Simulation summary

LaPtNiZn (space group R3m) was studied in PBEsol+DMFT, where its largest local d moment surviving at long times in the paramagnet equals 0.062 μB, its max. d-shell μ_inst equals 0.961 μB and its quasiparticle mass enhancement 1/Z equals 1.171.
Within HSE06+D3(BJ), ZrMo2Se8 (space group C2/m) is found to have a lowest ω_opt(Γ) (< 0 if imaginary) of -94.46 cm-1.
Al2ZrN2 (space group C2/m) was studied in rVV10, where its calculated band gap E_g equals 0.00 eV.
RbNiBiF6 (space group P3) was studied in GGA-PBEsol, where its magnetic moment per atom equals 0.22 μB per atom.
Within r2SCAN+SOC, ScTi2Si2 (space group P4/mbm) is found to have an average volume per atom of 16.2 Å³/atom.
Within HSE, ordered AlSb0.6As0.4 (space group Cm) is found to have an average volume per atom of 26.6 Å³/atom.
GaBP2 (space group P3m1) was studied in rev-vdW-DF2, where its average volume per atom equals 16.0 Å³/atom.
MgNdPtGe2 (space group I-4m2) was studied in GGA-PBEsol, where its average volume per atom equals 19.0 Å³/atom.